Simulation summary

We ran HSE06+D3 on PtN2O2 (space group No. 166) (pressurized to 1 GPa) and found that its lowest optical phonon frequency at Γ (imaginary shown as negative) is 57.39 1/cm.
We ran PBEsol on In3Al2P5 (space group No. 119) (ε_biax = -1% in the (001) plane) and found that its lowest optical phonon frequency at Γ (imaginary shown as negative) is 54.60 1/cm.
We ran r2SCAN on MgCdO2 (space group No. 160) and found that its lowest optical phonon frequency at Γ (imaginary shown as negative) is 87.76 1/cm.
We ran r2SCAN on IrNi4 (space group I4/m) and found that its lowest optical phonon frequency at Γ (imaginary shown as negative) is 156.9 1/cm.
We ran Stillinger-Weber (force field) on Cd3Zn4Te7 (space group No. 160) and found that its lowest optical phonon frequency at Γ (imaginary shown as negative) is 20.91 1/cm.
We ran PBEsol on MgGe2S2Se (space group No. 139) and found that its lowest optical phonon frequency at Γ (imaginary shown as negative) is -89.14 1/cm, its onset energy of strong light absorption (abs. coeff. 10/μm) is 0.931 eV, its reflectance at 589 nm is 53.58 %, its n at 589 nm is 4.859, its extinction coefficient at 589 nm is 2.746 and its n at 193 nm is 1.474.
When Ti3C (space group No. 167) (in the Ti3O lattice) is calculated with SevenNet-0 (machine-learned potential), the lowest optical phonon frequency at Γ (imaginary shown as negative) is 120.0 1/cm.
We ran PBEsol on ZrPtCuAl (space group F-43m) and found that its lowest optical phonon frequency at Γ (imaginary shown as negative) is 88.78 1/cm.
When ZnSiAs2 (zinc silicon diarsenide) (space group No. 160) (pressurized to 6 GPa) is calculated with r2SCAN, the lowest optical phonon frequency at Γ (imaginary shown as negative) is 60.65 1/cm.
We ran r2SCAN on Ba3Hf2O7 (space group No. 139) (ε_biax = +1.5% in the (100) plane) and found that its lowest optical phonon frequency at Γ (imaginary shown as negative) is 62.13 1/cm, its average high-frequency dielectric constant is 4.137 and its direction-averaged n(0) is 2.034.
We ran SG4 on α-iron disilicide and found that its lowest optical phonon frequency at Γ (imaginary shown as negative) is 229.3 1/cm.
When In2Ga3As3Bi2 (space group No. 160) is calculated with PET-OMat-S (machine-learned potential), the lowest optical phonon frequency at Γ (imaginary shown as negative) is 26.53 1/cm.